Computed values

An As atom (bonded to 1 Ga at 2.45 Å, 1 Al at 2.58 Å and 1 In at 2.67 Å; 1.7 Å from the defect's centre; 0.8 Å into the In0.5Ga0.5As from the interface) at an As dangling bond (backed by one Al, one Ga and one In) with added F (charge -2; 0.1 Å into the In0.5Ga0.5As from the interface) in a stack of As-terminated In₀.₅Ga₀.₅As(001) capped with Al₂O₃ was studied in HSE06 ΔSCF (remark: atoms' shifts narrowly missed their lab check; one small model of the interface; the alloy is an ordered stand-in; the passivant doesn't stay bonded at the defect; the defect has rebonded away from its first site), where its As 3d core-level shift (CLS) referenced to the same atom in the defect-free cell equals -1.65 eV.
Cd on Ga's site in zinc-blende GaAs (F-43m) (charge -1, atom: As with 3 Ga at 2.41 Å and 1 Cd at 2.58 Å, 2.6 Å from the defect) was studied in HSE06 ΔSCF on r2SCAN geometries (remark: such values missed their lab check; one k-point can split like atoms by about 0.3 eV), where its As 3d core-level shift relative to the perfect crystal equals -0.61 eV.
Cu on Al's site in zinc-blende AlAs (F-43m) (charge -2, atom: As with 1 Cu at 2.39 Å and 3 Al at 2.41 Å, 2.4 Å from the defect) was studied in r2SCAN ΔSCF (remark: such values missed their lab check; one k-point can split like atoms by about 0.3 eV), where its As 3d core-level shift relative to the perfect crystal equals -1.19 eV, its initial-state term of ΔEB(As 3d) (defective minus perfect crystal) equals -1.14 eV and its screening contribution to the As 3d binding-energy shift with respect to the pristine crystal equals -0.05 eV.